| Crystal | Symmetry | Case | Method | Remark | Top optical phonon [cm-1] |
|---|---|---|---|---|---|
| CuCrSe2 | R3m | at 5 GPa | HSE06 | without LO-TO splitting | 320 |